Calculated properties

We ran LAK on Pd3Be (Cmcm) (remark: not checked against measurements) and found that its product ρλ of resistivity and mean free path (constant mean free path, along a) is 9.79 ×10⁻¹⁶ Ω m², its product ρλ of resistivity and mean free path (constant mean free path, along b) is 12.3 ×10⁻¹⁶ Ω m², its product ρλ of resistivity and mean free path (constant mean free path, along c) is 14.7 ×10⁻¹⁶ Ω m² and its product ρλ of resistivity and mean free path (constant mean free path, averaged over directions) is 11.9 ×10⁻¹⁶ Ω m².